Crystal & Space group & System & Theory & Remark & Result & measured \\
\hline
strontium pyroniobate & C2/m, no. 12 & - & DFT (PBEsol) & - & mean electronic dielectric constant ε∞ 3.467; long-wavelength index of refraction (isotropic average) 1.862 & Sr2Nb2O7 (Cmc21): refractive index 2.16 (at 589 nm, middle principal value) \\
Al5C3N & P63mc, no. 186 & -0.5% uniaxial strain along [11-20] & r2SCAN+D3(BJ)-ATM & - & mean electronic dielectric constant ε∞ 6.467; long-wavelength index of refraction (isotropic average) 2.543 & - \\
I5LaSr & C2/c, no. 15 & - & r2SCAN meta-GGA & - & mean electronic dielectric constant ε∞ 4.713; long-wavelength index of refraction (isotropic average) 2.171 & - \\
HInRbSb & P3m1, no. 156 & - & DFT (PBEsol) & doubtful: two programs disagree under PBEsol & mean electronic dielectric constant ε∞ 9.339; long-wavelength index of refraction (isotropic average) 3.056 & - \\
KNbTe2 & P-6m2, no. 187 & - & DFT (PBEsol) & doubtful & mean electronic dielectric constant ε∞ 13.38; average κL at 300 K 4.441 W/(m·K); lattice thermal conductivity perpendicular to the c axis at 300 K 4.977 W/(m·K); κph ∥ c at 300 K 3.370 W/(m·K); mean phonon thermal conductivity κph at 300 K, excluding phonon-isotope scattering 4.512 W/(m·K); long-wavelength index of refraction (isotropic average) 3.658 & - \\
ordered CsBa0.75Sr0.25Bi & I-42m, no. 121 & - & DFT (PBEsol) & doubtful & mean electronic dielectric constant ε∞ 7.355; long-wavelength index of refraction (isotropic average) 2.712 & - \\
InVO4 & I41/amd & - & DFT (PBEsol) & - & mean electronic dielectric constant ε∞ 4.879; long-wavelength index of refraction (isotropic average) 2.209; optical birefringence (extraordinary minus ordinary) 0.141 & - \\
barium hexafluorogermanate & Fm-3m, no. 225 & - & AM05 & - & mean electronic dielectric constant ε∞ 1.843; long-wavelength index of refraction (isotropic average) 1.358; optical birefringence (extraordinary minus ordinary) 0.000 & - \\
Ag2Cl6InNa & R3, no. 146 & -4.5% biaxial strain in the (0001) plane, other dimensions held & N12 & - & mean electronic dielectric constant ε∞ 3.562; long-wavelength index of refraction (isotropic average) 1.887 & - \\
CaIO6Tl & P312, no. 149 & - & AK13 & - & mean electronic dielectric constant ε∞ 3.455; long-wavelength index of refraction (isotropic average) 1.859 & - \\
KAg2VO4 & I-42m & - & DFT (PBEsol) & doubtful & mean electronic dielectric constant ε∞ 5.319; long-wavelength index of refraction (isotropic average) 2.306 & - \\
LaGa3O6 & Pc & - & DFT (PBEsol) & - & mean electronic dielectric constant ε∞ 5.017; long-wavelength index of refraction (isotropic average) 2.240 & - \\